Computed values

When the (010) surface plane of TaVO4 (Cmmm) (10.1 Å film) is calculated with PBE, the surface energy is 0.5 J/m2. We ran PBE on Sc substituting for Nb in Nb (Im-3m) (1 in 32) and found that its substitution energy is 0.6 eV. When the (100) surface plane of monoclinic gallium oxide (12.1 Å film) is calculated with HSE06@PBE, the theoretical band gap is 3.7 eV. When bulk Ga2O3 (β, C2/m) is measured, the optical gap is 4.7 eV (single crystal, (100) face, UV transmission). We ran PBEsol on the (100) surface plane of WMo3 (C2/m) (4.4 Å film) (remark: doubtful) and found that its density of states within about 0.2 eV of the Fermi level is 0.935 states/eV per atom. When PdPtGe2 (Pmn21) is calculated with WC (remark: doubtful: it includes the strain energy of another functional's geometry), the energy of mixing from PtGe and PdGe in the Pnma structure is -12.61 meV/atom. We ran PBEsol on the (001) surface of NaSi2 (P4132) (4.8 Å film) and found that its surface energy is 0.7 J/m2. When the (001) surface plane of gold (I4/mmm) (10.1 Å film) is calculated with LDA, the work function is 5.2 eV. Measurements on Au (fcc, Fm-3m) find a work function of 5.47 eV (single crystal, (001) face). We ran EAM (force field) on the (11-20) surface plane of AuAg (P-6m2) (4.4 Å film) and found that its surface energy is 1.2 J/m2.